Computed values

HSE06 run on NaAg2Mg2Ga3S8 [P2] finished: V/N = 22.4 Å3/atom
r2SCAN run on Ta5W17GeSb [I4mm] finished: net spin moment = 0.00 μ_B/atom
HSE06 run on aluminium antimonate [Pna21] finished: calculated bandgap = 3.96 eV
r2SCAN run on Ba4Mg4SbAs3F4 [P4mm], (102) surface finished: surface energy = 0.65 J m-2
r²SCANh run on cadmium silicon diarsenide [Pna21] finished: V/N = 23.9 Å3/atom
r2SCAN run on Th2Cu3Ag (0001) [P6/mmm] finished: surface energy = 1.37 J m-2
r2SCAN run on Cu3TiO4 [C2/m] finished: modulus of rigidity = 37 GPa, Young's modulus of elasticity = 99 GPa
r2SCAN run on RbBaZnIO6 [F-43m] finished: net spin moment = 0.00 μ_B/atom
r2SCAN run on BiW2S4Cl2F [P1], (01-1) surface (remark: perhaps lowered by a distortion) finished: surface energy = 0.88 J m-2
r2SCAN run on TiTa2C2 [R-3m] finished: density ρ = 11.65 g/cm³, formation energy with respect to competing phases = -24 meV/atom, energy of cohesion = 8.02 eV per atom, density of states at the Fermi level = 0.19 per eV per atom
HSE06 run on ZnBeF4 [I41/amd] finished: calculated bandgap = 8.24 eV
r2SCAN run on SrAl2As2 [P21/c] finished: V/N = 24.5 Å3/atom